1. zirconium nitride chloride, sheet, uniaxial ΔL/L0 = +0.75% along the in-plane direction orthogonal to a shortest lattice vector: r2SCAN average distance from each atom to its closest neighbor 2.343 Å, thickness between the outermost atoms 6.218 Å, shortest bond length from Zr to its first coordination sphere 2.137 Å, distance from Zr to its farthest first-shell neighbor 2.164 Å, in-plane transverse strain -0.306 %
2. ordered CoGe0.25Si0.75 (space group R3, no. 146), sheared by +2.25% between the [11-20] and [0001] axes: PBE average distance from each atom to its closest neighbor 2.330 Å, shortest bond length from Co to its first coordination sphere 2.313 Å, distance from Co to its farthest first-shell neighbor 2.829 Å